Calculated properties

amorphous As26Ge9Te65
functional: r²SCAN+rVV10
remark: a learned potential made the glass
mass density: 5.335 g/cm³
elastic modulus: 18.5 GPa
mean coordination number: 2.53
mean bond distance: 2.669 Å
E_form: 0.103 eV/atom

amorphous Si68H20N12 at 2.154 g/cm³
functional: r²SCAN+rVV10
remark: a learned potential made the glass
elastic modulus: 93.4 GPa
mean coordination number: 3.84
mean bond distance: 2.212 Å
E_form: -0.0276 eV/atom
scalar pressure: 0.12 GPa

amorphous Ge11In7Se82
functional: r²SCAN+rVV10
remark: a learned potential made the glass
mass density: 4.476 g/cm³
elastic modulus: 15.9 GPa
mean coordination number: 2.45
mean bond distance: 2.436 Å
E_form: -0.112 eV/atom

non-crystalline Hf0.77Al0.18Si0.05O1.91
functional: r²SCAN with HSE06's shift
remark: a learned potential made the glass
calculated E_g (Tauc): 5.64 eV
refractive index (633 nm): 1.995